Simulation summary

When Ti2Si (P-62m) is calculated with PBEsol, the atomic volume is 15.4 Å³/atom. When the Ta_Zr defect in ZrPt2Se6 (P-3m1) (1 in 4) is calculated with r2SCAN+D3(BJ), the substitution energy E_sub is 2.19 eV. When AgCu3Ni2Sn2 (R-3m) is calculated with PBEsol, the computed bandgap energy is 0.00 eV. When CsVMo2O8 (P-3m1) is calculated with HSE06, the net magnetization is 0.17 Bohr magnetons per atom. When a (10-11) slab of CsSrBr3 (R-3) (13.4 Å film) is calculated with BLYP, the ionization potential (IP) is 5.43 eV. When the neutral V_N defect in CsCdN3O6 (R3) (33-atom cell) is calculated with HSE06, the computed widest band gap in the vicinity of the Fermi level is 2.951 eV, the computed energy separation between the highest filled and lowest empty states is 2.951 eV, the cell spin magnetic moment is 1 μ_B and the largest on-site spin moment is 0.368 μ_B. When a (110) slab of MgTiTa (P4/nmm) (6.9 Å film) is calculated with HSEsol, the work function is 4.10 eV. When Nb substituting for Pt (site 3 of 3) in Pt3Al (P4/mbm) (1 in 24) is calculated with PBEsol, the DOS near E_F (about ±0.4 eV) is 0.446 states/eV per atom.